At the DFT-PBEsol level, orthorhombic monostrontium ruthenate (Cmcm, orthorhombic) shows a lattice parameter a of 3.206 Å, a cell length b of 9.982 Å and a c-axis length of 7.389 Å.

According to DFT-PBE, Sc4AlN5 (C2/m) has a Voigt–Reuss–Hill shear modulus of 149.1 GPa, a polycrystalline Young's modulus (Hill) of 360.3 GPa, a Poisson's ratio (Voigt–Reuss–Hill average) of 0.208, a longitudinal sound velocity vl (polycrystalline) of 9.809 km s⁻¹ and an aggregate shear-wave velocity VS of 5.953 km s⁻¹.